First-principles data

Formula, Space group, System, Functional, Remark, Result, experimental value
(010)-oriented Ca₂AlGeAs surface, P2₁/m, 4.2 Å thick film, r2SCAN, -, electron affinity (EA) 2.91 eV, -
Mn2RhGa, F-43m, "Sn substituting for Ga, 1 in 8", PET-OMat-S (machine-learned potential), not the ground state, substitutional energy 0.72 eV, -
(112̄0)-oriented ordered InP₀.₆As₀.₄ surface, R3̄m, 7.8 Å thick film, LDA, doubtful, density of states within about 0.2 eV of the Fermi energy 0.398 states/eV per atom, -
CuAl2-type FeGe₂, -, -, PBEsol+DMFT, -, max. long-lived d moment (PM state) 0.784 Bohr magnetons; largest instantaneous d-shell magnetic moment 1.823 Bohr magnetons, -
SrSn₂Ge₂, P3̄m1, -, MS0, doubtful: it includes the strain energy of another functional's geometry, enthalpy of formation -0.26 eV/atom, -
Na₄RuH₆, R3̄c, "iridium on the ruthenium site (Ir_Ru), site fraction 1/4", BLYP, -, calculated largest E_g near the Fermi energy 1.870 eV; calculated energy separation between the highest filled and lowest empty states 0.000 eV, -
CsScMnBr6, P312, -, PBEsol+SOC, -, calculated largest E_g near the Fermi energy 2.123 eV; calculated energy separation between the highest filled and lowest empty states 2.123 eV, -
Rb2NaRhBr6, P-3m1, -, HSE06, -, enthalpy of formation -1.43 eV/atom, -
Zr₃IrN, Cmcm, -, BLYP, -, density of states within about 0.4 eV of the Fermi energy 0.635 states/eV per atom, -
wurtzite CdO, -, -, PBEsol, -, enthalpy of formation -1.02 eV/atom, "CdO (NaCl structure, Fm-3m): formation enthalpy -61 kcal/mol"
Zr₂Ta₂WC₅, C2/m, "neutral zirconium vacancy (V_Zr), supercell of 30 atoms", HSE06, -, density of states within about 0.4 eV of the Fermi energy 0.236 states/eV per atom, -
(101̄0)-oriented Au₃Cu₂Zn₃ surface, P6̄2m, 6.0 Å thick film, LDA, doubtful, density of states within about 0.2 eV of the Fermi energy 0.378 states/eV per atom, -
YCo2Si2, I4/mmm, "(100) surface, 9.6 Å film", SCAN+rVV10, -, E_vac − E_F 4.33 eV, -
GdIrIn, P31m, "Pd substituting for Ir (next to 6 Gd and 3 In), 1 in 9", r2SCAN, -, substitutional energy -0.36 eV, -
SrIn2SnO6, R3, "neutral In-on-Sn antisite, 40-atom cell", DD-PBE0, "doubtful: the run may have ended in a false, metastable or unconverged electronic or spin state", calculated largest E_g near the Fermi energy 2.621 eV; calculated energy separation between the highest filled and lowest empty states 0.000 eV; largest on-site spin moment 0.246 Bohr magnetons, -
Ti₂Co₂Pd, P4/mbm, -, PET-OMat-S (machine-learned potential), -, bulk modulus B 169 GPa, -
ScPtGa, Pnma, "tantalum on the scandium site (Ta_Sc), site fraction 1/8", PBEsol, -, density of states within about 0.4 eV of the Fermi energy 0.501 states/eV per atom, -
(101̄0)-oriented BaCu₂Al surface, R3̄m, 7.4 Å thick film, r2SCAN, -, E_surf 1.07 J m⁻², -
YZr5N6, C2/m, "(010) surface, 14.6 Å film", MS-PBEl, -, calculated electronic band gap 0.00 eV, -
Rh4NiZn, C2/m, "(010) surface, 15.7 Å film", r²SCAN+rVV10, -, E_vac − E_F 4.34 eV, -
Zr₃Nb₃C₂N₄, P4mm, -, r2SCAN, -, density of states within about 0.4 eV of the Fermi energy 0.345 states/eV per atom, -
Ta5Ti3Si8, Cm, -, r2SCAN, -, ρ_calc 8.836 g/cc; mean nearest-neighbour distance 2.481 angstrom; a-axis lattice constant 9.959 angstrom; cell parameter along the b axis 7.450 angstrom; unit cell dimension c 6.449 angstrom; cell angle beta (conventional cell) 90.01 degrees, -
(010)-oriented Ti₃Pt₂PdZn₂Al surface, Amm2, 6.4 Å thick film, HSE06, -, density of states within about 0.2 eV of the Fermi energy 0.682 states/eV per atom, -
(100)-oriented Fe₃PtNi₂ surface, Pmma, 7.3 Å thick film, BEEF-vdW, -, E_vac − E_F 4.92 eV, -
FeIr3Zn2, Cmmm, -, r2SCAN, -, average volume per atom 13.5 A^3/atom, -
(110)-oriented FeW₃ surface, Fm3̄m, 6.5 Å thick film, PBEsol, -, net magnetization 0.40 μ_B/atom, -
Nb₃N₂, R3̄c, -, HSE06, -, calculated electronic band gap 0.00 eV, -
Sr₂Zn₂GeSn, P6̄m2, "silicon on the germanium site (Si_Ge), site fraction 1/4", HSE06, doubtful: it includes the strain energy of another functional's geometry, substitutional energy 0.41 eV, -
CoNi₂, -, "thin (001)-oriented layer, about 10 Å thick, with platinum in place of the outermost nickel", r2SCAN, -, E_vac − E_F 5.12 eV, -
(110)-oriented CoPdNi₂ surface, P4/mmm, 7.3 Å thick film, vdW-DF2, -, net magnetization 0.85 μ_B/atom, -
(010)-oriented MgMnBi₂S₄Cl₂ surface, C2/m, 7.7 Å thick film, PBEsol, not the ground state, E_surf 0.42 J m⁻², -
Mg₃CdZn₂S₆, Cm, -, PBEsol, -, calculated electronic band gap 1.79 eV, -